Computed values

Task: estimate the DFT-HSE06 result for Ti on Hf's site in HfO2 (Pca21) (charge -1, spin 1/2, about C1 symmetry, nucleus: Hf with 7 O at 2.05 to 2.27 Å, 3.54 Å from the atom with the most spin) (remark: hardly checked against measurements for such a metal; the electron may be partly the host's own; the isotropic part lacks core polarization).
Answer: isotropic ¹⁷⁷Hf hyperfine coupling a 4.74 MHz and axial ¹⁷⁷Hf hyperfine coupling b (A∥ = a + 2b) 0.20 MHz